a single antimony adatom at a close-packed step of Nb(110) was studied in GGA-PBEsol, where its distance to the nearest Nb atom (at the step's foot) equals 2.80 Å, its Bader charge (at the step's foot) equals -0.73 e and its magnitude of its Hirshfeld spin moment (at the step's foot) equals 0.00 μB.